First-principles data

When the elementary step NH2* → NH* + H* on NH-precovered Mo(110) (7.1 NH/nm²) (lateral cell area: 1.12 nm²) is calculated with harmonic transition-state theory on RPBE//rev-vdW-DF2 (remark: the layer has a lower arrangement that the search missed; the barrier may be too high, as the path starts above the reactants' lowest state; the layer rearranges into a lower form than its reference; the search may have missed a lower arrangement of the layer), the log10 of the forward rate constant in s⁻¹ at 200 °C is 8.2, the log10 of the forward rate constant in s⁻¹ at 300 °C is 9.0 and the log10 of the forward rate constant in s⁻¹ at 400 °C is 9.6.
We ran harmonic transition-state theory on r2SCAN+rVV10//rev-vdW-DF2 on the bond scission of adsorbed CH2CCH2 that gives CH2CCH* and H* on ruthenium (0001) (remark: the same calculation in rev-vdW-DF2 missed its lab check on barriers) and found that its log10 of the forward rate constant in s⁻¹ at 200 °C is 9.4, its log10 of the forward rate constant in s⁻¹ at 300 °C is 10.0, its log10 of the forward rate constant in s⁻¹ at 400 °C is 10.5, its log10 of the reverse rate constant in s⁻¹ at 300 °C, per site at unit coverages is 4.1 and its log10 of the reaction probability per gas-surface collision at 300 °C is 0.0.